Calculated properties

LaMgB₅O₁₀ (lanthanum magnesium pentaborate) (space group P2₁/c, no. 14) | r2SCAN meta-GGA | vibrational frequency with the highest IR intensity 888 cm^-1 | intensity of the strongest IR band 1358 km/mol | total infrared absorption intensity 15740 km/mol | ωLO,max 1468 cm^-1